Computed values

1. Ge2PbSi (P3m1): GGA-PBE (remark: doubtful: it includes the strain energy of another functional's geometry) E_form 0.27 eV/atom
2. Nb2CN (P4/nmm): MACE-MPA-0 (machine-learned potential) E_form -0.74 eV/atom
3. GaSe, 2D slab: DFT-LDA (remark: doubtful: it includes the strain energy of another functional's geometry) E_form -0.51 eV/atom
4. HfZrN2 (P-6m2): r²SCAN (remark: doubtful: it includes the strain energy of another functional's geometry) E_form -1.96 eV/atom
5. Hf2N (P4_2/mnm): MACE-MPA-0 (machine-learned potential) E_form -1.29 eV/atom
6. MgSe2Zn (Pmc2_1), (1+1) SL: GGA-PBEsol E_form -0.93 eV/atom
7. AlAs2Ga3P2 (Cm): GGA-PBEsol (remark: doubtful: it includes the strain energy of another functional's geometry) E_form -0.38 eV/atom
8. BGaIn2P4 (P-4m2), (1+1) SL: MS2 E_form -0.07 eV/atom
9. AsCd2H (P4/mmm): GGA-PBEsol E_form 0.19 eV/atom
10. NbSi8Ta2Ti (C222), (1+1) SL: WC (remark: doubtful: it includes the strain energy of another functional's geometry) E_form -0.57 eV/atom
11. Cu2GeSiY (I4mm): GGA-PBEsol E_form -0.61 eV/atom
12. ScLuO3 (P3m1): WC (remark: doubtful: it includes the strain energy of another functional's geometry) E_form -3.62 eV/atom
13. AlN3Sc2 (Immm): GGA-PBE E_form -1.58 eV/atom
14. C2HfMo (P-3m1): PET-OMAD-S (machine-learned potential) E_form -0.17 eV/atom
15. TaNbSi2C4 (P3m1), 1 + 1 superlattice: PET-OMAD-S (machine-learned potential) E_form 0.09 eV/atom
16. Ta2MoCo (Fm-3m): DFT-LDA (remark: doubtful: it includes the strain energy of another functional's geometry) E_form -0.11 eV/atom
17. CoO2, sheet: r2SCAN+rVV10 (remark: doubtful: it includes the strain energy of another functional's geometry) E_form -0.99 eV/atom
18. MnNiSTe (P3m1): revTPSS (remark: doubtful: it includes the strain energy of another functional's geometry) E_form -0.24 eV/atom
19. AlAsNSb (P3m1): MACE-MPA-0 (machine-learned potential) E_form -0.05 eV/atom
20. CsCl-type CrFe, (1+1) SL: DFT-LDA (remark: doubtful: it includes the strain energy of another functional's geometry) E_form 0.17 eV/atom
21. BiNa2S3SbTe (Cm), (1+1) SL: PET-OMat-S (machine-learned potential) E_form -0.62 eV/atom
22. AsMn2Sb (P-3m1), (2+2) SL: GGA-PBEsol E_form -0.08 eV/atom
23. MnCrNi2As2 (Pm), 2 + 2 superlattice: PET-OMat-S (machine-learned potential) E_form -0.14 eV/atom
24. Ge2La (P6/mmm): r²SCAN (remark: doubtful: it includes the strain energy of another functional's geometry) E_form -0.69 eV/atom